First-principles data

[DFT (PBE)] ScCoSn [Pnma]: formation energy = -0.47 eV/atom
[vdW-DF-cx] Y2AsPO8 [I-4m2]: formation energy = -2.74 eV/atom
[rev-vdW-DF2] VMoSe2Te2 [P3m1]: formation energy = -0.48 eV/atom
[DFT (PBE)] GaAuH2O4 [Pm]: formation energy = -0.81 eV/atom